Computed values

compound & space group & case & lab value & method & remark & result \\
\hline
CaLaIr4As4 & P4/mmm, No. 123 & biaxially strained by +3% in the (001) plane & - & HSE06 & - & computed band gap 0.00 eV \\
Mg3IrO6 & R-3, No. 148 & biaxially strained by +2% in the (0001) plane & - & PBEsol & - & average volume per atom 11.0 Å³/atom \\
YScC3N6 & Cm, No. 8 & - & - & mBJ & - & threshold energy for strong absorption (10 per micrometer) 3.913 eV; 589 nm reflectivity 14.60 %; real part of the complex refractive index at 589 nm 2.237; extinction coefficient at 589 nm 0.000; real part of the complex refractive index at 193 nm 1.830; extinction coefficient at 193 nm 1.054 \\
WReS2Te2 & Cm & at 6 GPa & - & HSE06+D3(BJ) & - & average volume per atom 18.5 Å³/atom \\
Ti2Rh & I4/mmm, No. 139 & -3% uniaxial deformation along [001] & - & r2SCAN & - & mean lateral strain ε_lat 0.892 % \\
LiNi4Sb2 & R-3m & - & - & PBEsol+DMFT & - & maximum PM-phase persistent d-shell moment 0.111 μ_B; largest instantaneous d-shell moment m_inst 0.994 μ_B; quasiparticle mass enhancement factor m*/mb 1.483 \\
ScRu2 & Fd-3m, No. 227 & - & ScRu2 (C14, P63/mmc): band gap = 0 eV (a metal, no gap) & PBEsol+DMFT & - & computed band gap 0.00 eV \\
Li2TlAsS4 & I-42m, No. 121 & - & - & PBEsol & doubtful: two programs disagree under PBEsol & conduction-band effective mass 1.44 m_e \\
Sr2Pd3ZnGe4 & P-4m2 & - & - & r2SCAN & - & cell parameter a 4.378 Å; unit cell dimension c 10.36 Å; theoretical density 7.114 g/cm3; average nearest-neighbor distance 2.704 Å; minimum distance from Ge to its nearest neighbors 2.534 Å; largest Ge–ligand distance in the first coordination shell 2.574 Å \\
Mg4Ta2Ni3Pd3 & P4/mmm, No. 123 & - & - & r2SCAN & - & K0 122 GPa \\
BaLaGe2 & Cmcm, No. 63 & - & - & HSE12s & - & computed band gap 0.00 eV \\
Sc3Ru2Ga & P4/mmm, No. 123 & biaxially strained by +1% in the (001) plane & - & HSE06 & - & computed band gap 0.00 eV \\
Nb2PtAl3 & R-3m, No. 166 & - & - & HSE06 & - & enthalpy of formation -0.78 eV atom⁻¹ \\
UCuAs2 & P4/nmm, No. 129 & biaxially strained by +1% in the (001) plane & - & PBEsol & - & average volume per atom 17.9 Å³/atom \\
BaSrAgBi & F-43m, No. 216 & - & - & r2SCAN & - & enthalpy of formation -0.75 eV atom⁻¹ \\
RbNCO & R3m, No. 160 & - & - & PET-MAD-S 1.6 (machine-learned potential) & - & lowest zone-centre optic mode frequency (negative when imaginary) 106.1 1/cm \\